Calculated properties

With the study of a defect (r2SCAN+rVV10, against HSE06's band edges), we obtain for In on Sn's site in Mg2HfSn3I14 (P1) a dopant's formation energy in mid-gap of 0.44 eV.
With the study of a defect (r2SCAN, against HSE06's band edges), we obtain for Be on B's site in Na2B7C2N4H3 (Pm) a dopant's formation energy in mid-gap of 1.53 eV.
Calculations on a substitutional Si impurity at the vanadium site (Si_V) in CsVN2 (Fd-3m, no. 227) with the study of a defect (r2SCAN, against HSE06's band edges) yield a dopant's formation energy in mid-gap of 0.41 eV.
With the study of a defect (r2SCAN+rVV10, against HSE06's band edges, with one trapped carrier's self-interaction removed), we obtain for a substitutional As impurity at the Se site (AsSe) in PbSe2O5 (P21/c, no. 14) a dopant's formation energy in mid-gap of 0.49 eV.
Calculations on Ga on Ge's site in Sc2Ge3Br6Cl6 (P-31m) with the study of a defect (r2SCAN+rVV10, against HSE06's band edges) yield a dopant's formation energy in mid-gap of 0.95 eV.
Calculations on a substitutional Cs impurity at the Ba site (CsBa) in Ba2MgH6 (Fm-3m, no. 225) with the study of a defect (r2SCAN+rVV10, against HSE06's band edges) yield a dopant's formation energy in mid-gap of 1.40 eV.
Calculations on a substitutional Ge impurity at the As site (GeAs) in BiAs3O6 (Pc, no. 7) with the study of a defect (r2SCAN+rVV10, against HSE06's band edges) yield a dopant's formation energy in mid-gap of 1.39 eV.
With the study of a defect (r2SCAN, against HSE06's band edges, with one trapped carrier's self-interaction removed), we obtain for Zn on Ga's site in KNaGa2O4 (P2221) a dopant's formation energy in mid-gap of 0.45 eV.
Calculations on a substitutional Sb impurity at the Te site (SbTe) in K2CuNbOTe3 (P21/c, no. 14) with the study of a defect (r2SCAN, against HSE06's band edges, with one trapped carrier's self-interaction removed) yield a dopant's formation energy in mid-gap of 1.30 eV.
With the study of a defect (r2SCAN, against HSE06's band edges), we obtain for a substitutional B impurity at the Si site (BSi) in BaSnSi5N8 (Cm, no. 8) a dopant's formation energy in mid-gap of 0.18 eV.
With the study of a defect (r2SCAN+rVV10, against HSE06's band edges), we obtain for a substitutional Zn impurity at the In site (ZnIn) in InSbO4 (I41md, no. 109) a dopant's formation energy in mid-gap of 2.05 eV.
Calculations on a substitutional Ca impurity at the La site (CaLa) in LaIrO3 (Pnma, no. 62) with the study of a defect (r2SCAN, against HSE06's band edges, with one trapped carrier's self-interaction removed) yield a dopant's formation energy in mid-gap of -0.52 eV.